DFT results

compound  space group  method  remark  energy relative to the composition-weighted average of AlF3 and GaF3 in their Pm-3m forms [meV/atom]
Al2F9Ga  P-3m1  DFT (LDA)  doubtful: the cell and its end members may not have kept one structure  6.413
Al3F12Ga  Im-3m  PBE+D3(BJ)  doubtful: it includes the strain energy of another functional's geometry  9.175